Calculated properties

transition-state theory on ωB97M-V//r2SCAN+rVV10 gives the reaction SiCl2(g) + Cl* → SiCl3* (insertion in a surface bond) at a surface Si atom on Cl-covered Si(110) (1.25 nm² cell) (remark: not checked against measurements; includes the strain of a crowded layer) a log10 of the rate constant in s⁻¹ from the adsorbed state at 800 °C of 4.3 and a log10 of the rate constant in s⁻¹ from the adsorbed state at 1000 °C of 5.4.

transition-state theory on HSE06-D3(BJ)//r2SCAN+rVV10 predicts that the reaction OH* + aniline → NHPh* + H2O (surface group's replacement) on α-cristobalite SiO2(101) with 4.9 single silanols per nm² (1.63 nm² cell) (remark: not checked against measurements) has a log10 of the rate constant in s⁻¹ from the adsorbed state at 300 °C of -3.3 and a log10 of the rate constant in s⁻¹ from the adsorbed state at 400 °C of -1.0.

transition-state theory on r2SCAN+rVV10 gives the reaction Br* + H* → HBr(g) (recombinative desorption) at two neighbouring atoms of a step's edge (Ge-Br and Ge-H) on 2×1-reconstructed Si(001) with unrebonded SB steps, otherwise H-terminated (4.73 nm² cell) (remark: this method missed its lab check on barriers; a spin crossing wasn't calculated; a state with two lone dangling bonds may have a lower, spin-polarized form; the products lie above the transition state; the saddle may be that of another motion) a log10 k (k in s⁻¹) at 400 °C of -4.5, a log10 k (k in s⁻¹) at 600 °C of -0.4, a log10 k (k in s⁻¹) at 800 °C of 2.1 and a log10 k (k in s⁻¹) at 1000 °C of 3.9.